compound; system; method; remark; result
gaseous Ru(C10H14)(acac)2 (C10H14 has SMILES CC1=CCC2C=CCC1C2); from the crystal with space group P21/c, 4 formula units per primitive cell; rev-vdW-DF2; -; "permanent electric dipole moment (μ) 1.68 D; average Ru-O bond distance 2.077 Å; average Ru-C bond distance 2.201 Å"
gaseous Co(C6H10)(C5H5) (C6H10 has SMILES C=CCCC=C); from the crystal with space group Pc, 2 formula units per primitive cell, an ordered model of a disordered crystal; rev-vdW-DF2; -; "permanent electric dipole moment (μ) 0.50 D; average Co-C bond distance 2.051 Å"
an isolated pair of neutral Re and Pt atoms; lowest electronic state found, positive if the Pt end is positive; scalar-relativistic r²SCAN; -; "dipole moment μ at an interatomic distance of 1 Å -1.40 D; dipole moment μ at an interatomic distance of 1.1 Å -1.42 D; dipole moment μ at an interatomic distance of 1.2 Å -0.74 D; dipole moment μ at an interatomic distance of 1.3 Å -0.91 D; dipole moment μ at an interatomic distance of 1.4 Å 1.30 D; dipole moment μ at an interatomic distance of 1.5 Å 1.03 D"
gaseous Co(CO)3; -; PBE0-D3(BJ); -; "permanent electric dipole moment 0.00 D; HOMO level -6.58 eV; calculated energy difference between the LUMO and the HOMO 3.70 eV; vibrational zero-point energy 62.4 kJ mol⁻¹; entropy at 298 K and standard pressure 361 J/(mol K); harmonic vibrational frequency of the most intense IR band 2099 1/cm"
Na + Au system (two neutral atoms in free space); lowest-energy state found, μ > 0 for Au(δ+) polarity; scalar-relativistic r²SCAN; -; "dipole moment μ at an interatomic distance of 0.6 Å 0.05 D; dipole moment μ at an interatomic distance of 0.7 Å -2.26 D; dipole moment μ at an interatomic distance of 0.8 Å -1.51 D; dipole moment μ at an interatomic distance of 0.9 Å -0.84 D; dipole moment μ at an interatomic distance of 1 Å -0.67 D; dipole moment μ at an interatomic distance of 1.1 Å 0.19 D"
I + Bi system (two neutral atoms in free space); lowest-energy state found, μ > 0 for Bi(δ+) polarity; scalar-relativistic r²SCAN; -; "dipole moment μ at an interatomic distance of 0.9 Å 1.33 D; dipole moment μ at an interatomic distance of 1 Å -0.50 D; dipole moment μ at an interatomic distance of 1.1 Å -1.05 D; dipole moment μ at an interatomic distance of 1.2 Å -1.28 D; dipole moment μ at an interatomic distance of 1.3 Å -1.41 D; dipole moment μ at an interatomic distance of 1.4 Å -1.52 D"
gaseous TaOCl; name: chlorooxotantalum; ωB97M-V without VV10//ωB97X-D3(BJ); "a ground state's spin is unsure; spin-contaminated; lacks the spin-orbit correction"; net dipole moment 2.90 D
gaseous Ti(C5Me5)(NEt2)3; -; PBE0-D3(BJ); -; "permanent electric dipole moment 0.96 D; HOMO level -5.12 eV; calculated energy difference between the LUMO and the HOMO 4.48 eV; vibrational zero-point energy 1687.0 kJ mol⁻¹; entropy at 298 K and standard pressure 841 J/(mol K); harmonic vibrational frequency of the most intense IR band 3041 1/cm"
gaseous Cu4(C9H18N3)2(hmds)2 (C9H18N3 has SMILES CCN(CC)C(=[N-])N1CCCC1); from the crystal with space group P-1, 1 formula unit per primitive cell; rev-vdW-DF2; -; "permanent electric dipole moment (μ) 0.28 D; average Cu-N bond distance 1.874 Å; mean bridged Cu-Cu distance 2.679 Å"
Ni + Y system (two neutral atoms in free space); lowest-energy state found, μ > 0 for Y(δ+) polarity; scalar-relativistic r²SCAN; -; "dipole moment μ at an interatomic distance of 0.25 Å 1.83 D; dipole moment μ at an interatomic distance of 0.3 Å 5.76 D; dipole moment μ at an interatomic distance of 0.35 Å 5.11 D; dipole moment μ at an interatomic distance of 0.4 Å 3.49 D; dipole moment μ at an interatomic distance of 0.45 Å 2.18 D; dipole moment μ at an interatomic distance of 0.5 Å 1.56 D"
gaseous FeI; name: iron monoiodide; ωB97M-V without VV10//ωB97X-D3(BJ); a ground state's spin is unsure; net dipole moment 2.24 D
gaseous Co(CO)2(NO)(py); py: pyridine; PBE0-D3(BJ); -; "permanent electric dipole moment 6.50 D; HOMO level -5.79 eV; calculated energy difference between the LUMO and the HOMO 3.96 eV; vibrational zero-point energy 301.4 kJ mol⁻¹; entropy at 298 K and standard pressure 481 J/(mol K); harmonic vibrational frequency of the most intense IR band 2087 1/cm"
an isolated pair of neutral H and Sc atoms; lowest electronic state found, positive if the Sc end is positive; scalar-relativistic r²SCAN; -; "dipole moment μ at an interatomic distance of 0.6 Å 1.25 D; dipole moment μ at an interatomic distance of 0.7 Å 1.44 D; dipole moment μ at an interatomic distance of 0.8 Å 1.50 D; dipole moment μ at an interatomic distance of 0.9 Å 1.42 D; dipole moment μ at an interatomic distance of 1 Å 1.25 D; dipole moment μ at an interatomic distance of 1.1 Å 1.08 D"
Re + Au system (two neutral atoms in free space); lowest-energy state found, μ > 0 for Au(δ+) polarity; scalar-relativistic r²SCAN; -; "dipole moment μ at an interatomic distance of 1.6 Å -1.09 D; dipole moment μ at an interatomic distance of 1.8 Å 0.29 D; dipole moment μ at an interatomic distance of 2 Å -0.63 D; dipole moment μ at an interatomic distance of 2.2 Å -1.12 D; dipole moment μ at an interatomic distance of 2.4 Å -1.69 D"
gaseous Mg(acac)2; acac: acetylacetonato; PBE0-D3(BJ); -; "permanent electric dipole moment 0.00 D; HOMO level -6.64 eV; calculated energy difference between the LUMO and the HOMO 5.39 eV; vibrational zero-point energy 594.4 kJ mol⁻¹; entropy at 298 K and standard pressure 547 J/(mol K); harmonic vibrational frequency of the most intense IR band 1651 1/cm"
Nb + Ta system (two neutral atoms in free space); lowest-energy state found, μ > 0 for Ta(δ+) polarity; scalar-relativistic r²SCAN; -; "dipole moment μ at an interatomic distance of 0.8 Å 0.22 D; dipole moment μ at an interatomic distance of 0.9 Å -0.24 D; dipole moment μ at an interatomic distance of 1 Å -0.44 D; dipole moment μ at an interatomic distance of 1.1 Å -0.43 D; dipole moment μ at an interatomic distance of 1.2 Å -0.32 D; dipole moment μ at an interatomic distance of 1.3 Å -0.18 D"
Sr + Lu system (two neutral atoms in free space); lowest-energy state found, μ > 0 for Lu(δ+) polarity; scalar-relativistic r²SCAN; -; "dipole moment μ at an interatomic distance of 0.35 Å -2.02 D; dipole moment μ at an interatomic distance of 0.4 Å 0.00 D; dipole moment μ at an interatomic distance of 0.45 Å 1.39 D; dipole moment μ at an interatomic distance of 0.5 Å 0.15 D; dipole moment μ at an interatomic distance of 0.6 Å -1.29 D; dipole moment μ at an interatomic distance of 0.7 Å -1.52 D"
gaseous CrMe; name: methylchromium; ωB97M-V without VV10//ωB97X-D3(BJ); -; net dipole moment 2.73 D
gaseous MoF5(NHMe); name: pentafluoro(methylamido)molybdenum; ωB97M-V without VV10//ωB97X-D3(BJ); -; net dipole moment 5.19 D
gaseous Si(SiH3)Cl3; -; PBE0-D3(BJ); -; "permanent electric dipole moment 1.59 D; HOMO level -8.59 eV; calculated energy difference between the LUMO and the HOMO 7.97 eV; vibrational zero-point energy 80.2 kJ mol⁻¹; entropy at 298 K and standard pressure 373 J/(mol K); harmonic vibrational frequency of the most intense IR band 594 1/cm"
gaseous CrOF; name: fluorooxochromium; ωB97M-V without VV10//ωB97X-D3(BJ); -; net dipole moment 2.20 D
gaseous ZnEtCl; name: chloro(ethyl)zinc; ωB97M-V without VV10//ωB97X-D3(BJ); -; net dipole moment 2.72 D
gaseous AlH; name: aluminium monohydride; ωB97M-V without VV10//ωB97X-D3(BJ); -; net dipole moment 0.39 D
gaseous Si(CH3)3(OSiH2OSiH2OH); -; ωB97X-D3(BJ); -; net dipole moment 2.82 D
gaseous SnCl3(NHMe); name: trichloro(methylamido)tin; ωB97M-V without VV10//ωB97X-D3(BJ); -; net dipole moment 2.69 D
gaseous AlI; -; PBE0-D3(BJ); -; "permanent electric dipole moment 1.83 D; HOMO level -6.76 eV; calculated energy difference between the LUMO and the HOMO 4.81 eV; vibrational zero-point energy 1.9 kJ mol⁻¹; entropy at 298 K and standard pressure 248 J/(mol K); harmonic vibrational frequency of the most intense IR band 311 1/cm"
Se + Hf system (two neutral atoms in free space); lowest-energy state found, μ > 0 for Hf(δ+) polarity; scalar-relativistic r²SCAN; -; "dipole moment μ at an interatomic distance of 0.35 Å -2.28 D; dipole moment μ at an interatomic distance of 0.4 Å -1.89 D; dipole moment μ at an interatomic distance of 0.45 Å -1.41 D; dipole moment μ at an interatomic distance of 0.5 Å 0.47 D; dipole moment μ at an interatomic distance of 0.6 Å 4.28 D; dipole moment μ at an interatomic distance of 0.7 Å 2.91 D"
gaseous NbMe5; name: pentamethylniobium; ωB97M-V without VV10//ωB97X-D3(BJ); -; net dipole moment 1.23 D
gaseous MoO2FI; -; ωB97X-D3(BJ); -; net dipole moment 1.53 D
gaseous Ir(CO)(NH3); name: ammine(carbonyl)iridium; ωB97M-V without VV10//ωB97X-D3(BJ); -; net dipole moment 6.86 D
gaseous In(MeCp)3; -; PBE0-D3(BJ); -; "permanent electric dipole moment 0.65 D; HOMO level -5.98 eV; calculated energy difference between the LUMO and the HOMO 4.72 eV; vibrational zero-point energy 869.9 kJ mol⁻¹; entropy at 298 K and standard pressure 627 J/(mol K); harmonic vibrational frequency of the most intense IR band 828 1/cm"
Al + Ar system (two neutral atoms in free space); lowest-energy state found, μ > 0 for Ar(δ+) polarity; scalar-relativistic r²SCAN; -; "dipole moment μ at an interatomic distance of 2.6 Å 1.79 D; dipole moment μ at an interatomic distance of 2.8 Å 1.27 D; dipole moment μ at an interatomic distance of 3 Å 0.88 D; dipole moment μ at an interatomic distance of 3.25 Å 0.55 D"